## ordered Cd$_{0.125}$Hg$_{0.375}$Zn$_{0.5}$Se [P3m1, no. 156], -0.8% equibiaxial strain in (10$\bar{1}$0)
MACE-MPA-0 (machine-learned potential) results
energy relative to the unstrained cell: 0.802 meV/atom
mean in-plane stress, positive in tension: -0.594 GPa

## WO3 [P-421m], +3% shear strain between [110] and [001]
PBEsol results
energy relative to the unstrained cell: 2.424 meV/atom
shear stress: 1.843 GPa

## Al6N2P3As [P3m1], -1% biaxial strain in the (0001) plane
r2SCAN results
energy relative to the unstrained cell: 2.371 meV/atom
mean in-plane stress, positive in tension: -2.164 GPa

## MoGe$_2$ [P6$_2$22, no. 180], +1.5% equibiaxial strain in (0001)
r2SCAN0 results
energy relative to the unstrained cell: 7.281 meV/atom
mean in-plane stress, positive in tension: 5.156 GPa

## gray antimony (Sb), [11$\bar{2}$0]–[0001] shear strain: +1.5%
PET-OMat-S+D3(BJ) (machine-learned potential) results
energy relative to the unstrained cell: 0.694 meV/atom
shear stress: 0.482 GPa

## TiTe$_3$ [P2$_1$/m, no. 11], uniaxially strained by +3% along [100]
r2SCAN+D3(BJ) results
remark: doubtful
energy relative to the unstrained cell: 5.551 meV/atom

## SnSi7C2Ge6 [R3m], +1.6% biaxial strain in the (0001) plane
BEEF-vdW results
energy relative to the unstrained cell: 5.719 meV/atom
mean in-plane stress, positive in tension: 2.866 GPa

## Nb$_5$Ag$_2$ [I4/mmm, no. 139], -1.2% equibiaxial strain in (110)
PET-OMat-S (machine-learned potential) results
energy relative to the unstrained cell: 2.877 meV/atom
mean in-plane stress, positive in tension: -2.179 GPa